Compound; Space group; Functional; V/N [Å³/atom]
Pb(XeF2)3(PF6)2; C2/m; r2SCAN+rVV10; 16